DFT results

| Crystal | Space group | Functional | Density [g/cm^3] | Energy relative to competing phases [meV per atom] |
|---|---|---|---|---|
| Al₄Sb₂Te₃ | Imm2 | r2SCAN+D4 | 4.38 | 9 |
| Na2Ni3O7 | P63/m | r2SCAN+U | 4.32 | 61 |